Simulation summary

Si–Si bond rupture in aqueous medium with NH3 as the etching species (silicon represented by the cluster Si(SiH3)2(OH)–SiH3), associative pathway, 3 additional explicit waters, etchant concentration 1 mol/L by DLPNO-CCSD(T)/CBS//B3LYP-D4 plus ωB97M-V/SMD solvation (remark: this method missed its lab check; the change with temperature is unreliable; rough, as its top isn't a saddle) => log10 of the Eyring rate per bond in s⁻¹ (80 °C, 1 mol/L of etchant) -8.1
heavily doped InSb (F-43m) with 6.25% substitution of Sb by Bi ([Bi] = 9.0×10²⁰ cm⁻³), non-SOC calculation, ordered array of charge-neutral dopants, undoped r2SCAN+rVV10 cell parameters by r²SCAN (remark: not checked against measurements) => dopant scattering potential for electrons (rms matrix element times cell volume, between states 0.96 Å⁻¹ apart and 0.72 eV from the band edge) 28 eV Å³